Calculated properties

* arsenic monoselenide (space group F-43m), at 4.5 gigapascals: r²SCAN (remark: doubtful: it includes the strain energy of another functional's geometry) enthalpy difference with respect to the Cmc21 structure 513.4 meV per atom